DFT results

Within vdW-DF3-opt2, WTa5 (P-3m1, No. 164) (under 16 GPa pressure) is found to have a softest optical mode frequency at q = 0 (negative if unstable) of 112.4 cm⁻¹.
Sn2Sb2Te3Se2 (Cm, No. 8) was studied in DFT-r2SCAN (remark: doubtful: the cell and its end members may not have kept one structure), where its E_mix (ref. Sn2Sb2Se5 and Sn2Sb2Te5, both Cm) equals 21.20 meV per atom.
Within DFT-HSE06, Ta2Zr2SiGe (Imma, No. 74) is found to have a DOS within ~0.4 eV of EF of 0.314 states/eV per atom.
TaWSe2Te2 (P-6m2) was studied in r²SCAN+rVV10, where its softest optical mode frequency at q = 0 (negative if unstable) equals 20.66 cm⁻¹.
Sn3Pb2S2Se3 (Imm2) was studied in DFT-r2SCAN (remark: doubtful: the gap is so narrow that the bands may be crossed or inverted), where its calculated energy band gap equals 0.02 eV.
CuIrCa2N2 (Pmmm, No. 47) was studied in DFT-HSE06, where its Debye characteristic temperature from elastic data equals 396.3 K.
Within optPBE-vdW, Ge5STe4 (C2/m) (remark: doubtful: it includes the strain energy of another functional's geometry) is found to have a formation energy per atom of -0.10 eV per atom.
Within DFT-r2SCAN, Cu2Ti (P6/mmm, No. 191) is found to have an in-plane ρλ product of 10.73 10⁻¹⁶ Ω m² and a product of resistivity and electron mean free path along the c direction of 6.298 10⁻¹⁶ Ω m².